DFT-PBEsol predicts that Zn3SeTe2 in P63mc (remark: doubtful) has a static dielectric constant of 11.2. DFT-PBEsol gives Cd2SeS in P-4m2 (remark: doubtful) a static dielectric constant of 11.3. DFT-PBEsol gives ordered Al$_{0.5}$In$_{0.5}$N in P3m1, No. 156 (remark: doubtful) a static dielectric constant of 11.0. GAM predicts that Cu$_2$Al$_2$SeTe$_3$ in C2, No. 5 (remark: doubtful) has a static dielectric constant of 11.8. DFT-PBEsol predicts that B$_5$P$_2$AsSb$_2$ in R3m, No. 160 has a static dielectric constant of 10.9. DFT-PBEsol gives Ca$_{10}$N$_4$SeS$_3$ in P1, No. 1 a static dielectric constant of 16.7. r2SCAN+D3(BJ) gives AtBr$_2$Cl in Cmc2$_1$, No. 36 (remark: doubtful: it relaxed to a cell whose proportions differ from the given one's by over 8%) a static dielectric constant of 10.7. DFT-PBEsol predicts that Na2NiSe2 in Cmc21 (remark: doubtful) has a static dielectric constant of 14.7. DFT-PBEsol gives ordered AlP$_{0.5}$As$_{0.5}$ in I$\bar{4}$2d, No. 122 a static dielectric constant of 11.0. DFT-PBEsol predicts that Lu$_3$TeSe$_2$H$_3$ in R32, No. 155 has a static dielectric constant of 15.7. SOGGA gives Sr$_4$SbAsBr$_2$ in I$\bar{4}$m2, No. 119 (remark: doubtful) a static dielectric constant of 14.4. DFT-PBEsol predicts that Ba3La3As2PSe3 in Cm (remark: doubtful) has a static dielectric constant of 24.2.